Simulation summary

Q: What does DD-PBE0 on HSE06 geometries give for an Ir atom occupying an In lattice site (Ir_In) in bixbyite In2O3 (charge +1, spin 1/2, on the In site with 6 O at a mean 2.18 Å, about Ci symmetry, nucleus: Ir with 6 O at 2.00 to 2.06 Å, part of the defect and with the most spin)?
A: The N↑ − N↓ in the atom's Voronoi cell is 0.735 electrons.

Task: estimate the r2SCAN on HSE06 geometries result for an Os atom occupying a Hf lattice site (Os_Hf) in m-HfO2 (charge 0, spin 1, about C1 symmetry, nucleus: Hf with 7 O at 2.04 to 2.29 Å, 3.35 Å from the atom with the most spin, mean of 2 alike).
Answer: N↑ − N↓ in the atom's Voronoi cell 0.002 electrons

Q: What does PBEsol on HSE06 geometries give for the Si–Zr complex (Si_Y–Zr_Y) in C-type Y2O3 (charge +1, spin 1/2, on the Y site with 6 O at a mean 2.28 Å and the Y site with 6 O at a mean 2.28 Å, about C1 symmetry, nucleus: Zr with 6 O at 2.05 to 2.76 Å, part of the defect and with the most spin) (remark: this charge is never the stable one)?
A: The N↑ − N↓ in the atom's Voronoi cell is 0.388 electrons.

Task: estimate the PBEsol on HSE06 geometries result for the Ga–Ga complex (Ga_As–Ga_As) in zinc blende GaAs (charge -1, spin 1/2, about C1 symmetry, nucleus: As with 4 Ga at 2.45 to 2.49 Å, 4.14 Å from the atom with the most spin) (remark: sensitive to the k-mesh).
Answer: N↑ − N↓ in the atom's Voronoi cell 0.036 electrons

Task: estimate the PBEsol on HSE06 geometries result for N on O's site next to Si on Hf's site in HfZrO4 (Pc) (polar orthorhombic phase, Hf and Zr in alternate (001) planes, charge +2, spin 1/2, on the O site with 2 Hf and 2 Zr at a mean 2.19 Å, about C1 symmetry, nucleus: Si with 3 O at 1.64 to 1.66 Å and 1 N at 1.81 Å, part of the defect, 1.81 Å from the atom with the most spin).
Answer: N↑ − N↓ in the atom's Voronoi cell 0.001 electrons

Task: estimate the r2SCAN on HSE06 geometries result for the Al–Y complex (Al_Si–Y_Zr) in zircon (ZrSiO4) (charge -1, spin 1/2, about Cs symmetry, nucleus: Al with 4 O at 1.70 to 1.80 Å, part of the defect, 1.8 Å from the atom with the most spin).
Answer: N↑ − N↓ in the atom's Voronoi cell -0.008 electrons

Q: What does HSE06 give for a Cr atom occupying a La lattice site (Cr_La) in hexagonal La2O3 (charge 0, spin 3/2, about Cs symmetry, nucleus: La with 7 O at 2.37 to 2.78 Å, 3.9 Å from the atom with the most spin, mean of 2 alike)?
A: The N↑ − N↓ in the atom's Voronoi cell is 0.001 electrons.

Task: estimate the r2SCAN on HSE06 geometries result for Os on Ti's site in tetragonal SrTiO3 (I4/mcm) (charge +1, spin 3/2, about C1 symmetry, nucleus: Ti with 6 O at 1.87 to 2.04 Å, 3.93 Å from the atom with the most spin, mean of 3 alike) (remark: some of the distortion may be the host's own).
Answer: N↑ − N↓ in the atom's Voronoi cell 0.017 electrons